Simulation summary

crystal & space group & case & method & remark & nominal tensile strain at the stress maximum [%] \\
\hline
SiC (silicon carbide) & P6$_3$mc & 6H polytype, in tension along [10-10], other stresses relaxed & r2SCAN & not checked against measurements & 17.5 \\
Rh$_2$Si & Pnma & Co2Si-type structure, axes b < a < c, in tension along [100], other stresses relaxed & r2SCAN & not checked against measurements & 18.8 \\
Mo$_2$C (dimolybdenum carbide) & Pbcn & ζ-Fe2N-type structure, axes a < c < b, in tension along [010], other stresses relaxed & PBEsol & not checked against measurements; the functionals may not fail in the same way; in r2SCAN an instability sets in before the peak & 37.5 \\
Ag (elemental silver) & Fm-3m & in tension along [100], other stresses relaxed & RPBE & not checked against measurements; in r2SCAN an instability sets in before the peak & 32.5 \\
RhSi & P213 & B20 structure, in tension along [111], other stresses relaxed & PBEsol & not checked against measurements & 25 \\
WC (tungsten carbide) & P-6m2 & WC-type structure, in tension along [0001], other stresses relaxed & RPBE & not checked against measurements; in r2SCAN an instability sets in before the peak & 27.5 \\
CrSi$_2$ (chromium disilicide) & P6$_2$22 & C40 structure, in tension along [10-10], other stresses relaxed & PBEsol & not checked against measurements & 15 \\
SnO2 & P42/mnm & rutile-type structure, in tension along [100], other stresses relaxed & PBEsol & not checked against measurements; in r2SCAN an instability sets in before the peak & 27.5 \\
W$_5$Si$_3$ (pentatungsten trisilicide) & I4/mcm & W5Si3-type structure, in tension along [110], other stresses relaxed & RPBE & not checked against measurements; in r2SCAN an instability sets in before the peak & 15 \\
V2AlC & P63/mmc & MAX-phase structure, in tension along [2-1-10], other stresses relaxed & PBEsol & not checked against measurements; in r2SCAN an instability sets in before the peak & 22.5 \\
ZnS (zinc sulphide) & F-43m & in tension along [100], other stresses relaxed & RPBE & not checked against measurements; in r2SCAN an instability sets in before the peak & 50 \\
NbSi$_2$ (niobium disilicide) & P6$_2$22 & C40 structure, in tension along [10-10], other stresses relaxed & r2SCAN & not checked against measurements & 15 \\